Computed values

| Compound | System | Method | Remark | +1/0 CTL relative to the SnO VBM [eV] |
|---|---|---|---|---|
| interstitial H near the interface of amorphous Al2O3 on SnO(001) | 0.0 Å into SnO from interface 1, charge +1 configuration bonded to 1 O, charge -1 configuration bonded to 1 Sn | HISS | one site in one model; one charge is only metastable; includes a wider rearrangement of the stack; the H stays a proton, with its electrons on the stack's own atoms; its depth differs with its charge; the same calculation in HSE06 missed its lab check | 2.58 |